First-principles data

| formula | space group | theory | bandgap calculated with the HSE06 hybrid functional [eV] |
|---|---|---|---|
| tetragonal RbAgCoF6 | P4/nmm | HSE | 2.37 |
| RuVO5 | C2/c | HSE | 1.69 |